Calculated properties

Calculations on hafnium substituting for silicon paired with phosphorus substituting for silicon in β-Si3N4 (charge 0, spin 1/2, about C1 symmetry, nucleus: Si with 4 N at 1.72 to 1.78 Å, 2.88 Å from the atom with the most spin) with DD-PBE0 on HSE06 geometries (remark: this charge is never the stable one) yield a spin density integrated over the atom's Voronoi cell of 0.147 electrons.
With r2SCAN+rVV10, we obtain for Zn_5 cluster on 1L-MoSe2 (lowest heaped or upright form) a shortest Zn-Zn bond length in the cluster of 2.55 Å, a shortest adsorbate–Se(surface) distance of 3.01 Å, a cluster net charge from Bader analysis of 0.32 e, a net spin magnetisation of the cluster by Hirshfeld partitioning of 0.0 μ_B and an energy to detach the cluster from the support with its shape held frozen (positive if bound) of 0.92 eV.
With HSE06 ΔSCF on r2SCAN+rVV10 geometries, we obtain for a C atom (in C8H23HfN4; bonded to 3 H and N; C-N 1.45 Å; one of 2 alike) of the adsorbed product of the step O-Hf(NEtMe)3* + Me2NNH2 → O-Hf(NEtMe)2(NHNMe2)* + HNEtMe (earlier: Hf(NEtMe)4 binds at O-H and loses NEtMe as HNEtMe) on OH-terminated α-cristobalite SiO2(101) bearing 4.9 single Si–OH groups per square nanometer (coverage 0.61 per nm²) (remark: not checked against measurements; the product may have lower forms) a core-level C 1s binding-energy shift (relative to C bonded to 3 H and N in gaseous Me2NNH2, a mean over 2 such atoms) of -0.72 eV.
With HSE06, we obtain for Bi on Si's site next to Te on Si's site in diamond cubic Si (Fd-3m) (in its lowest form at each charge) a relaxation volume of the defect with charge 0 of 24.6 Å3, a strain derivative of the formation energy in charge state 0 under tensile biaxial strain in the (001) plane of -189 meV/%, a strain derivative of the defect formation energy for uniaxial stress along [110] (tensile strain positive), charge state 0, minimum over defect orientations of -103 meV/% and a strain sensitivity of the defect formation energy under [110] uniaxial tensile stress, signed maximum over orientations (q = 0) of -74 meV/%.
With r2SCAN+rVV10, we obtain for the reaction SiH2Cl2(g) + Cl* → H* + SiHCl3(g) (exchange with a surface group; the two bonds swap partners) at a surface Ge atom on chlorine-passivated germanium (001) surface with 2×1 periodicity (2.56 nm² cell) a d(H–Ge) at the TS (bond formed) of 1.71 Å, a d(Si–Cl) at the TS (bond formed) of 2.55 Å, a R(H-Si) in the transition-state geometry, bond broken of 1.65 Å, a R(Ge-Cl) in the transition-state geometry, bond broken of 2.75 Å and a lower bound on the imaginary vibrational wavenumber of the transition state of 111 cm^-1.
With DD-PBE0 on HSE06 geometries, we obtain for nitrogen substituting for oxygen paired with zinc substituting for gallium in beta-Ga2O3 (C2/m) (charge +3, spin 1/2, on the Ga site with 4 O at a mean 1.84 Å and the O site with 3 Ga at a mean 1.91 Å, about Cs symmetry, nucleus: Ga with 6 O at 1.86 to 2.25 Å, 2.62 Å from the atom with the most spin) (remark: the isotropic part lacks core polarization) a gallium-69 contact hyperfine constant of 42.4 MHz and a ⁶⁹Ga anisotropic hyperfine parameter b (A∥ = a + 2b) of 2.86 MHz.
Calculations on the reaction Al(Me-amd)(C2H5)* → Al(Me-amd)* + C2H5* on Al-terminated Ni2Al3(10-11) (Me-amd: N,N'-dimethylacetamidinate) with harmonic transition-state theory on rev-vdW-DF2 (remark: this method missed its lab check on barriers; the barrier may be far too high, as the top wasn't joined to the reactant; no saddle, as the path falls straight to the products) yield a log10 k_fwd (s⁻¹) at 200 °C of -0.1, a log10 k_fwd (s⁻¹) at 300 °C of 2.5, a log10 k_fwd (s⁻¹) at 400 °C of 4.4 and a log10 of the site-normalized backward rate constant in s⁻¹ at unit coverages, 300 °C of 4.0.
With r²SCAN, we obtain for Y:HfO2 in the antipolar Pbca phase, 6.25 cation% Y, with compensating V_O on 1.56% of O sites (clamped to the polar phase's (111) plane at -2% biaxial strain, in its own lowest orientation, one quasi-random Hf30Y2O63 cell) (remark: not checked against measurements) a pseudocubic lattice parameter, shortest axis of 5.009 Å, a second-longest pseudocubic lattice parameter of 5.051 Å and a max(apc, bpc, cpc) of 5.198 Å.
Calculations on an O atom (bonded to 3 Ga; 2.53 Å from the defect) at an O vacancy with one H 2.9 Å away (charge -1; as H on metal; the missing O was bonded to 3 Ga; the metals nearest to the vacant site are Ga at 1.5 Å, Ga at 1.6 Å, Ga at 2.1 Å, Ga at 3.1 Å and Ga at 3.5 Å) in a-Ga-Zn-O (cation ratio Ga:Zn = 5:1) with r²SCAN (remark: such values missed their lab check; a learned potential made the glass; metals trap two of the electrons) yield an oxygen-17 quadrupolar coupling C_Q of 5.06 MHz and an EFG asymmetry parameter η of 0.63.
Calculations on aluminum substituting for scandium paired with nitrogen substituting for oxygen in C-type Sc2O3 (in its lowest form at each charge) with DD-r2SCAN (remark: the pair may not be bound; not checked against measurements) yield a relaxation volume for q = -1, EF at the VBM of -4.8 Å3, a relaxation volume ΔV_rel of the -1 charge state, Fermi energy at the conduction band edge of -6.1 Å3, a biaxial strain coefficient of the defect formation energy ((001) plane, tensile positive), lowest value over all orientations, charge state -1, Fermi energy at the valence-band edge of 62 meV/%, a (dE_f/dε_∥)_max over orientations, (001) biaxial strain, tension positive, q = -1, EF = E_VBM of 67 meV/%, a lowest slope of formation energy vs. tensile strain among defect orientations, uniaxial stress along [110], charge -1, Fermi level at the valence band maximum of 8 meV/% and a max ∂E_form/∂ε for [110] uniaxial stress, tension positive, maximum taken over orientations, charge state q = -1, εF = VBM of 41 meV/%.
Calculations on thermal ALD of Ir on Ir(100) using Ir(EtCp)(CHD) and O3 (doses: 10 Pa for 2 s then 100 Pa for 10 s, with 5 s purges, chd: 1,3-cyclohexadiene) with a mean-field microkinetic model on optB88-vdW//rev-vdW-DF2 (worse than guessing on published processes) (remark: this model missed its lab check; the model has no sink for the precursor's carbon, so any that stays limits growth) yield an onset temperature of the ALD window in a scan from 50 to 400 °C of 150 °C.
With r²SCAN, we obtain for W diffusion along the Σ3(111)[1-10] symmetric tilt GB in bcc Mo (remark: this method missed its lab check) a segregation energy from the Mo lattice interior, most stable bulk site as reference (negative = stable segregation) of 0.00 eV.
With r²SCAN, we obtain for an In atom (with a share of the trapped electrons; neighbours O at 2.17, 2.24, 2.25 and 2.26 Å; nearest metal In at 2.86 Å; 1.8 Å from the defect) at an O vacancy with one H 2.1 Å away (charge -1; as H on metal; the missing O was bonded to 3 In; the metals nearest to the vacant site are In at 1.7 Å, In at 1.8 Å, In at 2.2 Å, In at 3.6 Å and In at 3.9 Å) in a-In-Zn-O (cation ratio In:Zn = 5:1) (remark: not checked against measurements; a learned potential made the glass; the structure isn't a minimum in HSE06; metals trap two of the electrons, and in HSE06 such forms are almost never as stable as charge +1; without the cell's charged background, about 0.2 eV higher per unit of positive charge; with the core hole its sign may differ) a ΔEB(In 1s, initial state) with respect to the pristine-film In average of 0.61 eV and an initial-state indium 1s core-electron binding energy minus that of the same atom without the defect of 0.32 eV.
Calculations on the recoil ejection of Hf from the surface of reconstructed m-HfO2(001) with S_O substitutions at 2.8 nm⁻², introduced after reconstruction of the bare surface (kick along the outward normal to the Hf atom, which has 4 Hf-O and 2 Hf-S bonds to the surface and lies 1.16 Å below the highest atom, 1.06 nm² cell at 0 K, one trajectory after a recoil of 16.98 eV, the departing fragment being the kicked atoms with any ligands that hung on them, less any that have broken away) with r2SCAN molecular dynamics yield a restoring force on the departing fragment at 117.97 fs of 5.17 eV/Å, a restoring force on the departing fragment at 154.83 fs of 2.15 eV/Å, a restoring force on the departing fragment at 209.59 fs of -0.57 eV/Å, a restoring force on the departing fragment at 270.78 fs of -2.80 eV/Å and a restoring force on the departing fragment at 321.13 fs of 2.09 eV/Å.
With rev-vdW-DF2, we obtain for HfCl* → Hf* + Cl* on HfN(100) (Hf/N termination) a length of the breaking Hf-Cl bond in the transition state of 3.58 Å, a modulus of the imaginary harmonic frequency of the transition structure on a rigid slab of 44 cm^-1, a q_ads(TS), net Bader charge of -0.42 e and a ZPE(TS) − ZPE(reactant state) of -0.01 eV.
Calculations on boron hopping between interstitial positions in zinc-blende AlAs (F-43m) (path: the lowest for long-range travel, charge -1) with r²SCAN (remark: a rival form or path lies close; not checked against measurements) yield a minimum eigenvalue of ΔPij = Pij(saddle) − ⟨Pij(ground state)⟩, averaged over orientations, P being the elastic dipole tensor (positive for expansion) of -15.1 eV, a second-largest eigenvalue of the migration dipole tensor P_sad − ⟨Pgs⟩, ground state averaged over its orientations, positive sign for dilation of -4.5 eV and a ΔP_max, largest principal elastic dipole of the transition state after subtracting the orientation-averaged ground-state dipole (positive for dilatation of the crystal) of 10.4 eV.
Calculations on the reactant complex of the gas-phase reaction Ru(C2H5)Cp(CO)2 + Si(OH)(OSiH3)3 → Ru(OSi(OSiH3)3)Cp(CO)2 + C2H6 (singlet; second reactant: a molecular model of a lone silanol; surface modeled: silica) with PBE0-D3(BJ)//ωB97X-D3(BJ) (remark: not checked against measurements) yield a H(298 K) − ΣH(free reactants, 298 K) of -28.5 kJ mol⁻¹.
With HSE06 on r2SCAN geometries, we obtain for an O atom (bonded to 2 In and 2 Zn at 1.95 to 2.27 Å) in a-In-Zn-O (cation ratio In:Zn = 1:3) (defect-free, quenched sample 6) (remark: such values missed their lab check; a learned potential made the glass) an oxygen-17 quadrupolar coupling C_Q of 2.72 MHz.
With r2SCAN-D4//ωB97X-D3(BJ), we obtain for gas-phase abstraction from Al(CH3)3 by NH2 to form Al(CH2)(CH3)2 and NH3 (remark: the same calculation in ωB97M-V missed its lab check on activation energies; the saddle lies below the separated products) a ΔH‡(298 K) relative to separated reactants on the doublet surface of -57.1 kJ mol⁻¹.
With TASK on r2SCAN geometries, we obtain for orthorhombic MgZnO2 (Pmc2₁) doped with Ge at 3.12% of the Mg sites, i.e. 6.6×10²⁰ Ge per cm³ (ordered alloy, periodic array of neutral dopants, at the undoped r2SCAN lattice, no spin-orbit coupling) (remark: not checked against measurements) an energy shift of the top of the valence band on doping, with the cores of the host atoms lined up of -0.028 eV, a Bloch character retained by the valence band edge of 84 %, a percentage contribution of germanium to the valence band maximum (VBM) of 0.0 %, a CBM energy of the doped crystal relative to the pristine CBM, after alignment at the host cores of 0.149 eV, a remaining spectral weight at the bottom of the conduction band of 89 % and a germanium character of the conduction band edge of 3.9 %.
Calculations on manganese atoms randomly occupying ruthenium lattice sites in Ru (P6_3/mmc) (12.0 per 100 lattice sites, begun with parallel moments, atoms at rest, averaged over directions) with r2SCAN + Kubo-Greenwood on PBEsol geometries (remark: functionals differ widely on it; some moments ended antiparallel, which may not be the lowest order; this functional tends to overestimate metals' moments) yield a residual resistivity ρ_↑ of the spin channel parallel to the initial magnetic moments of 39 micro-ohm cm and a residual resistivity ρ_↓ of the spin channel antiparallel to the initial magnetic moments of 82 micro-ohm cm.
Calculations on the first transition state in the aqueous cleavage of the Si-Si bond of Si(OH)-Si at a corner of a ten-atom cage cut from silicon and capped with H, as on a (111) face (a cluster model of silicon) by OH⁻ (3 further explicit waters, etchant at 1 mol/L, associative path; at this point: Si-O forms and H transfer) with ωB97M-V/SMD//B3LYP-D4 yield a Si-Si WBO (bond to leaving group) of 0.94, an IAO charge on the central Si atom of 0.63 e, an IAO charge on the leaving Si of 0.19 e and a Si-O Wiberg bond order (forming bond) of 0.15.
Calculations on the reactant complex (RC) of the gas-phase abstraction reaction Hf(N(CH3)2)4 + OH → Hf(CH3NCH2)(N(CH3)2)3 + H2O (doublet) with PBE0-D3(BJ)//ωB97X-D3(BJ) (remark: not checked against measurements) yield a H(298 K) − ΣH(free reactants, 298 K) of -238.7 kJ mol⁻¹.
With B3LYP-D4/C-PCM, we obtain for the third transition state for cleavage of the Si–Ge bond in the SiGe cluster model SiH(OH)2-GeH3 by NH2O⁻ in aqueous solution (3 further explicit waters, etchant at 1 mol/L, associative path; at this point: H transfer) a d(Si–Ge) for the bond to the leaving group of 4.188 Å and an imaginary-mode frequency νi (magnitude) of 1378 cm^-1.